Simulation summary

[PBE] MgCeLuGe2 (Cmmm) (remark: doubtful: it includes the strain energy of another functional's geometry): E_f = -0.7 eV atom⁻¹
[PBEsol] Fe2Co6PdPtNi6 (#121): E_f = 0.0 eV atom⁻¹
[SevenNet-0 (machine-learned potential)] Ga2AlAsSb2 (I-4m2): E_f = 0.0 eV atom⁻¹
[PBE] ordered Hf0.5Ti0.5N (#123): E_f = -1.7 eV atom⁻¹